Calculated properties

GaInAl4Se6, atomically thin sheet / DFT-PBE (remark: doubtful: the cell and its end members may not have kept one structure) / mixing energy relative to isostructural In5GaSe6 and Al5GaSe6 sheets -6.209 meV per atom